First-principles data

| compound | system | theory | remark | result |
|---|---|---|---|---|
| amorphous Al2O3 film surface with an areal OH density of 7.2/nm² | reaction [C4H12NSi]* + Mo(CO)6 → [C4H12NSi]Mo(CO)5* + CO at a full inhibitor layer of bis(dimethylamino)dimethylsilane (bound by SiMe2(NMe2)2 + H* → SiC4H12N* + C2H7N; 1.8 per nm²), lateral cell area: 1.11 nm² | HSE06-D3(BJ)//r2SCAN+rVV10 | not checked against measurements; one patch of a glass that a learned potential made; the slab has a lower form | reaction energy (from the separated reactants to the adsorbed products) 0.36 eV; reaction energy (from the separated reactants to the separated products) 0.56 eV |
| zircon-type hafnium silicate | oxygen-site vacancy, charge -3, spin 1/2, about Cs symmetry, nucleus: O with 1 Si at 1.63 Å and 2 Hf at 2.12 to 2.25 Å, 3.73 Å from the atom with the most spin, mean of 2 alike | r2SCAN on HSE06 geometries | the state is in doubt; in a test radical the isotropic part was over 25% off the all-electron value | isotropic ¹⁷O hyperfine coupling a -6.70 MHz; axial ¹⁷O hyperfine coupling b (A∥ = a + 2b) -1.31 MHz |
| aqueous cleavage of the Si-H bond of Si(SiH3)3-H (a cluster model of silicon) by HO2⁻ (keeping its O-O bond) | 1 M etchant, 3 more waters treated explicitly, associative channel | DLPNO-CCSD(T)/CBS//B3LYP-D4 plus ωB97M-V/SMD solvation | this method missed its lab check; the change with temperature is unreliable | log10 of the Eyring rate per bond in s⁻¹ (80 °C, 1 mol/L of etchant) -1.8 |
| reaction of adsorbed W(CH3)6 with adsorbed H to form adsorbed W(CH3)5 and adsorbed CH4 on the Si-terminated (112) surface of WSi2 in the tetragonal structure | - | harmonic transition-state theory on rev-vdW-DF2 | this method missed its lab check on barriers | log10 of the forward rate constant in s⁻¹ (200 °C, per site at unit coverages) 2.2; log10 of the forward rate constant in s⁻¹ (300 °C, per site at unit coverages) 3.9; log10 of the forward rate constant in s⁻¹ (400 °C, per site at unit coverages) 5.1; log10 of the backward rate constant in s⁻¹ (300 °C, per site at unit coverages) -6.8 |
| elementary step SiH2I2* → SiHI2* + H* at the Co/Si-terminated (100) surface of CoSi | - | rev-vdW-DF2 | this method missed its lab check; an adsorbate has partly split; it probably has a faster way to split; an earlier saddle may be higher | activation barrier from the adsorbed reactant 0.61 eV |
| dissociative electron capture by gaseous Al(CF3)Cl2 to give Al(CF3)Cl + Cl⁻ | - | PBE0-D3(BJ)//ωB97X-D3(BJ) | not checked against measurements | thermochemical threshold energy at 0 K 1.33 eV |
| free pair of neutral calcium and cesium atoms | lowest-energy state found, with respect to the isolated atoms | scalar-relativistic ωB97M-V | not checked against measurements | interaction energy (0.25 Å apart) 11141.9 eV; interaction energy (0.3 Å apart) 7196.9 eV; interaction energy (0.35 Å apart) 4864.8 eV; interaction energy (0.4 Å apart) 3429.7 eV; interaction energy (0.45 Å apart) 2502.9 eV; interaction energy (0.5 Å apart) 1867.9 eV |
| Si substituting for Co at the coincidence interface of Si-terminated CoSi2(111) with bcc Ta(110) | one antisite atom in 1.22 nm², cells matched 5:8 at the surfaces, in-plane twist 24.7°, Ta strains 0.5% and -1.5% | r²SCAN | this method missed its lab check; an idealized interface, with no sites tried inside the Ta; the conductor would break within itself first | Rice-Wang change in the work of separation per antisite atom (negative if embrittling) (antisite atom on the CoSi2 fracture surface) -1.47 eV; change in the work of separation per area (antisite atom on the CoSi2 fracture surface) -0.19 J/m² |
| W on the Cu site at the (101)[010] symmetric tilt grain boundary of θ-CuAl2 | solute coverage 1.08 atoms/nm² | r²SCAN | not checked against measurements; a lower structure of the clean boundary exists | segregation energy from the same sort of site in bulk CuAl2 (negative if bound) (most stable site) -0.13 eV |
| gaseous CH2OMe | name: methoxymethyl radical | PBE0-D3(BJ)//ωB97X-D3(BJ) | not checked against measurements | vertical ionization energy 7.77 eV; adiabatic electron affinity (the anion is rearranged) 1.71 eV; anion vertical detachment energy (the anion is rearranged) 1.62 eV |
| reaction TiI4* + SiI3* → TiI3* + SiI4* on Si-terminated C49-TiSi2(021) (axes a < c < b) | - | r2SCAN+rVV10//rev-vdW-DF2 | the same calculation in rev-vdW-DF2 missed its lab check; the surface itself rearranges; an adsorbate has partly split; close to its periodic image, so may depend on the cell's size; further bonds break past the saddle; the top lies below the separated reactants or products | activation barrier from the separately adsorbed reactants 0.44 eV |
| bare NiAl(110) | reaction [C6H6N]* + MoCl5 → Cl* + [C6H6N]MoCl4 at a full inhibitor layer of aniline (bound by aniline → C6H6N* + ½ H2; 4.3 per nm²), 0.92 nm² cell, gas at 10 Pa | transition-state theory on optB88-vdW//r2SCAN+rVV10 | not checked against measurements; other bonds change too; with estimated vibrations | Arrhenius activation energy of desorption of the gaseous product (400 °C) 1.15 eV; log10 of the rate constant of desorption of the gaseous product in s⁻¹ (400 °C) 10.4 |